Simulation summary

pristine C54 TiSi₂(001), surface Ti atom (bonded to 10 Si; 2.2 Å below the surface's top heavy atom; one of 4 alike) by PBEsol ΔSCF on r2SCAN+rVV10 geometries (remark: its lab check passed, but had no case like this; the thin slab distorts; the surface is metastable, as it has a lower form) → ΔE_B(Ti 2p3/2) relative to the substrate line 0.01 eV